DFT results

Calculations on an ordered monolayer of the phosphonic acid C10H6F17O3P (R-PO(OH)2 → RPO3H* + H*, R = 1H,1H,2H,2H-perfluorodecyl, H* on a surface anion) on bare tetragonal SrTiO3(001), TiO2-ended (2.2 molecules per nm², 2 per cell) with BEEF-vdW on rev-vdW-DF2 geometries (remark: this kind of calculation missed its lab check; such changes were mostly too negative) yield a change in work function on coating (the step in the vacuum level, with no band bending) of 0.03 eV.
With BEEF-vdW on rev-vdW-DF2 geometries, we obtain for an ordered monolayer of the carboxylic acid C12H22O2 (R-COOH → RCOO* + ½ H2, R = undec-10-enyl) on bare TiN(100) surface (surface density 3.74 molecules per nm², 1 in each cell) (remark: this kind of calculation missed its lab check; such changes were mostly too negative) a change in work function on coating of 0.55 eV.
With optB88-vdW on rev-vdW-DF2 geometries, we obtain for an ordered monolayer of the thiol C4H10S (R-SH → RS* + ½ H2, R = butyl) on (111) face of bare palladium (surface density 4.36 molecules per nm², 2 in each cell) (remark: this kind of calculation missed its lab check; r2SCAN+rVV10's magnetism here may be an artefact; such changes were mostly too negative; noisy by about 0.05 eV) a change in work function on coating of -1.68 eV.
With r2SCAN+rVV10 on rev-vdW-DF2 geometries, we obtain for an ordered monolayer of the thiol C12H26S (R-SH → RS* + ½ H2, R = dodecyl) on bare Re(0001) (5.08 molecules per nm², 1 per cell) (remark: this kind of calculation missed its lab check; such changes were mostly too negative) a change in work function on coating of -1.85 eV.
Calculations on an ordered monolayer of the silanetriol C10H7F17O3Si (O-H* + R-Si(OH)3 → O-Si(OH)2R* + H2O, R = 1H,1H,2H,2H-perfluorodecyl) on hydroxylated m-HfO2(-111) with 2.3 μ1-OH and 2.3 bridging OH per nm² (surface density 2.29 molecules per nm², 1 in each cell) with BEEF-vdW on rev-vdW-DF2 geometries (remark: this kind of calculation missed its lab check; such changes were mostly too negative; the silanes aren't cross-linked; protons moved, so the layer isn't quite the equation's product; includes a rearrangement of the surface) yield a change in work function on coating (the step in the vacuum level, with no band bending) of -0.23 eV.
Calculations on an ordered monolayer of the sulfonic acid C8H18O3S (R-SO3H → RSO3* + ½ H2, R = octyl) on (111) face of bare platinum (surface density 5 molecules per nm², 1 in each cell) with r2SCAN+rVV10 on rev-vdW-DF2 geometries (remark: this kind of calculation missed its lab check; such changes were mostly too negative; includes a rearrangement of the surface) yield a change in work function on coating of -2.41 eV.
Calculations on an ordered monolayer of the phosphonic acid C6H7O3P (R-PO(OH)2 → RPO3H* + ½ H2, R = phenyl) on (111) face of bare rhodium (surface density 3.22 molecules per nm², 1 in each cell) with BEEF-vdW on rev-vdW-DF2 geometries (remark: this kind of calculation missed its lab check; such changes were mostly too negative) yield a change in work function on coating of -1.43 eV.
With rev-vdW-DF2, we obtain for an ordered monolayer of the phosphonic acid C6H2F5O3P (R-PO(OH)2 → RPO3H* + ½ H2, R = pentafluorophenyl) on (0001) face of bare ruthenium (surface density 3.97 molecules per nm², 2 in each cell) (remark: this kind of calculation missed its lab check; such changes were mostly too negative) a change in work function on coating of -0.76 eV.
With r2SCAN+rVV10 on rev-vdW-DF2 geometries, we obtain for an ordered monolayer of the phosphonic acid C6H2F5O3P (R-PO(OH)2 → RPO3H* + ½ H2, R = pentafluorophenyl) on bare Mo(110) (3.58 molecules per nm², 2 per cell) (remark: this kind of calculation missed its lab check; such changes were mostly too negative) a change in work function on coating of -0.96 eV.
Calculations on an ordered monolayer of the alcohol C10H5F17O (R-OH → RO* + H*, R = 1H,1H,2H,2H-perfluorodecyl, H* on a surface anion) on bare β-Ga2O3(010) (2.91 molecules per nm², 2 per cell) with rev-vdW-DF2 (remark: this kind of calculation missed its lab check; such changes were mostly too negative) yield a change in work function on coating (the step in the vacuum level, with no band bending) of -0.17 eV.
Calculations on an ordered monolayer of the thiol C12H26S (R-SH → RS* + H*, R = dodecyl, H* on a surface anion) on bare RuO2(110) surface (surface density 3.4 molecules per nm², 2 in each cell) with optB88-vdW on rev-vdW-DF2 geometries (remark: this kind of calculation missed its lab check; r2SCAN+rVV10's magnetism here may be an artefact; such changes were mostly too negative; noisy by about 0.05 eV; without spin, though the layer may be magnetic) yield a change in work function on coating of -0.88 eV.
With optB88-vdW on rev-vdW-DF2 geometries, we obtain for an ordered monolayer of the carboxylic acid C11H5F17O2 (R-COOH → RCOO* + ½ H2, R = 1H,1H,2H,2H-perfluorodecyl) on (111) face of bare nickel (surface density 2.4 molecules per nm², 1 in each cell) (remark: this kind of calculation missed its lab check; such changes were mostly too negative; noisy by about 0.05 eV) a change in work function on coating of 0.38 eV.